matlockite-type TbOCl
functional: PBEsol+D3
magnetic moment: 2.0 μB per atom

(1 0 0) DyCo₂Si₂ surface [I4/mmm], 3.8 Å thick film
functional: r2SCAN meta-GGA
remark: doubtful: the cell isn't fully relaxed
magnetic moment: 1.4 μB per atom

ErOs₂Si₂ [I4/mmm]
functional: SCAN+rVV10
magnetic moment: 0.6 μB per atom

Nb₄Mn₄Ru₄AlGa₃ [P4̄3m]
functional: r2SCAN meta-GGA
magnetic moment: 0.2 μB per atom